First-principles data

Within DFT-PBE, the (010) Si2GeN4 surface (space group P21/m, monoclinic) (7.5-Å-thick slab) is found to have a specific surface energy of 2.36 J/m².

Bi substituting for Nb in WC-type NbN (space group P-6m2) (25% Bi) was studied in DFT-PBE, where its density of states N(E) averaged over approximately EF ± 0.4 eV equals 0.378 states/eV per atom.

Within DFT (r2SCAN), the (11-20) surface of Li4CdP2 (space group R-3m) (6.6 Å film) is found to have an E_vac − E_VBM of 4.35 eV.

Within DFT-PBEsol, the (001) FeTi2S2Se2 surface (space group C2/m, monoclinic) (10.5-Å-thick slab) (remark: doubtful) is found to have a specific surface energy of 1.37 J/m².